Calculated properties

At the r²SCAN+rVV10 level, the aminated (001) face of monoclinic-phase HfO₂ carrying 3.8 bridge-bonded NH₂ and 3.8 bridge-bonded OH per square nanometer, after adsorbing 5.7 molecules of HF per square nanometer (1.05 nm² cell) (remark: a rebuilt layer, which a real surface needn't reach; from a provisional projection; the starting surface has a lower form) shows an initial-state average ICOHP of the back bonds to Hf left unbroken, for surface O that gains 1 added H neighbours of -6.40 eV and a final-state average ICOHP of the unbroken back bonds to Hf of surface O atoms having 1 added H neighbours of -4.58 eV.